Computed values

At the r2SCAN+rVV10 level, BaF2(110) [Fm-3m] grown on ScAlO3(001) [Pnma] shows a work of separation of 0.886 J/m^2, a shortest film–substrate distance of 1.98 Å and an interface dipole of -2.88 eV.

According to r2SCAN+rVV10, P6/mmm MgB2(10-10) on I-42d CuInSe2(101) (remark: this method failed a lab check: work of separation) has a work of separation of 1.41 J/m^2.

According to DFT-PBEsol, Cd2In3Sn3O12 (R3) has a computed E_gap of 0.00 eV.

According to r2SCAN+rVV10, I4/m Ba2CaWO6(110) on C2/m Ga2O3(100) has a work of separation of 1.51 J/m^2, a shortest film–substrate distance of 2.03 Å and an interface dipole of -1.69 eV.

According to r2SCAN+rVV10, NaCl(100) [Fm-3m] grown on Ba2MgWO6(100) [Fm-3m] has a work of separation of 1.03 J/m^2, a shortest film–substrate distance of 2.45 Å and an interface dipole of 0.195 eV.

According to r2SCAN+rVV10, P31c Si3N4(10-10) on R-3c LaAlO3(10-14) has a work of separation of 3.32 J/m^2, a shortest film–substrate distance of 1.65 Å and an interface dipole of 3.25 eV.

At the r2SCAN+rVV10 level, MoO2(10-1) [P2_1/c] grown on Na2Te(110) [Fm-3m], fit 2 shows a shortest film–substrate distance of 2.24 Å and an interface dipole of 1.37 eV.

According to DFT-r2SCAN, the Cu(Te) alloy at 550 K has a grain-boundary segregation free energy ΔG_seg of -0.985 eV, a segregation energy at the most favourable site of -1.24 eV and a change in crystal volume due to one solute atom of 13.4 Å³.

At the a dielectric-dependent hybrid+SOC level, the PbTiO3–NaSbO3 heterointerface on La0.5Y0.5GaO3(001) shows a valence band offset Ev(PbTiO3) − Ev(NaSbO3) of 2.27 eV, a computed Eg(PbTiO3) of 2.26 eV and a computed Eg(NaSbO3) of 3.75 eV.

At the DFT-PBEsol level, W4Re (I4/mmm, tetragonal) shows a volume per atom of 15.5 Å3/atom.

According to r2SCAN+rVV10, a Ni(111)/LiTaO3(10−10) stack has a film–substrate separation of 1.71 Å.

At the r2SCAN+rVV10 level, TiB2(0001) [P6/mmm] grown on BiTi8O7(010) [Cmmm] shows a work of separation of 3.68 J/m^2, a shortest film–substrate distance of 2.30 Å and an interfacial contact potential of 3.10 eV.

At the r2SCAN+rVV10 level, antiperovskite Ca3SnO (Pm-3m, cubic) (partner: Al(111)) shows a work of adhesion to Al(111) (r2SCAN+rVV10) of 1.02 J/m^2.

At the DFT-r2SCAN level, Cs3ScNb2O8 (P-3m1) shows a magnetic moment per atom of 0.00 Bohr magnetons per atom.

According to HSE06+SOC, the InAs–AlSb heterointerface on AlAs0.25Sb0.75(001) has a conduction band offset Ec(AlSb) − Ec(InAs) of 1.29 eV, a valence band offset Ev(InAs) − Ev(AlSb) of -0.250 eV, a computed Eg(InAs) of 0.307 eV and a computed Eg(AlSb) of 1.34 eV. When the interface of AlSb with InAs is measured, the conduction band offset is 1.35 eV (in size) and the valence band offset is 0.18 eV (in size, film, strained InAs grown on AlSb, X-ray photoemission spectroscopy).

According to DFT-HSE06, Zn2SnGeN4 (Pmn21) has a computed minimum direct energy gap of 1.94 eV and a computed SOC-corrected band gap of 1.94 eV.

At the HSE06 with r2SCAN's spin-orbit shift level, PbI2/Sb2Te3 bilayer shows a computed Eg(Sb2Te3) of 0.718 eV and a computed Eg(PbI2) of 2.54 eV.

According to DFT-r2SCAN, V2MnFe (Fm-3m) (no spin) has a crystallographic density Dx of 7.65 g/cm^3, an E_coh of 4.33 eV per atom and a N(EF) of 1.062 per eV per atom.

At the r2SCAN+rVV10 level, Fm-3m Al(111) on Pbcm PbO(100) (remark: this method failed a lab check: work of separation) shows a work of separation of 0.429 J/m^2.

At the r2SCAN+rVV10 level, P63/mmc Ti(0001) on P63/mmc GaSe(0001), fit 2 (remark: this method failed a lab check: work of separation) shows a work of separation of 1.97 J/m^2.

According to r2SCAN with hybrid band edges, a film of a-La2Si2O7 on 4H-SiC (remark: a learned potential made the glass; this method failed a lab check: barrier for electrons) has a conduction band discontinuity (La2Si2O7 relative to 4H-SiC) of 1.74 eV.

According to r2SCAN+rVV10 with HSE06 band edges, P63mc GaN(10-10) on P3221 SiO2(10-10) has a valence band offset Ev(GaN) − Ev(SiO2) of 1.84 eV and a conduction band offset Ec(GaN) − Ec(SiO2) of -2.82 eV. Experimentally, the interface of GaN with SiO2 has a valence band offset of 2 eV (GaN's edge is the higher, plasma oxidation of Si, XPS) and a conduction band offset of 3.6 eV (SiO2's edge is the higher, plasma oxidation of Si, XPS).

At the DFT-r2SCAN level, Ti5Ru6Bi2 (I4/mmm, tetragonal) shows a rigidity modulus of 51 GPa and an E-modulus of 128 GPa.

At the HSE06+SOC level, the Ga0.5625In0.4375P–ZnTe0.75S0.25 heterointerface on GaAs0.75Sb0.25(110) shows a valence band offset Ev(In0.4375Ga0.5625P) − Ev(ZnS0.25Te0.75) of -0.272 eV, a computed Eg(In0.4375Ga0.5625P) of 1.56 eV and a computed Eg(ZnS0.25Te0.75) of 1.88 eV.

At the r2SCAN+rVV10 level, Cu3Al(100) [Pmmn] grown on HfO2(10-1) [P2_1/c] (remark: this method failed a lab check: work of separation) shows a work of separation of 1.29 J/m^2.

At the r2SCAN+rVV10 level, Fm-3m Pt(110) on I-42m Ag2BaGeS4(100) (remark: this method failed a lab check: work of separation) shows a work of separation of 1.71 J/m^2.

At the r2SCAN+rVV10 level, PrH2(111) [Fm-3m] grown on Ge(111) [Fd-3m], fit 3 (remark: this method failed a lab check: work of separation) shows a work of separation of 1.89 J/m^2.

At the r2SCAN+rVV10 level, NiAl(111) [Pm-3m] grown on In4Sn3O12(001) [P-1], fit 2 shows a shortest film–substrate distance of 1.72 Å and an interface dipole of -0.645 eV.

At the r2SCAN+rVV10 with HSE06 band edges level, MgAg(100) [Pm-3m] on top of CaS(100) [Fm-3m] (remark: this method failed a lab check: a barrier's change between two metals on one substrate) shows a ΦBn of 0.973 eV and a ΦBp of 2.42 eV.

At the r2SCAN+rVV10 level, a Li(110)/ZrN(001) stack shows a work of separation of 1.60 J/m^2, a work of adhesion (limited to the metal's work of cohesion) of 1.10 J/m^2, a wetting angle of 0 deg and a film–substrate separation of 2.29 Å.

According to r2SCAN+rVV10, NdNbO4(010) [C2/c] grown on Si(110) [Fd-3m], fit 4 has a work of separation of 1.24 J/m^2, a shortest film–substrate distance of 1.68 Å and an interface dipole of -1.22 eV.

At the DFT-r2SCAN level, La5Si3/Si(001) shows a γ_int of 0.137 J/m^2.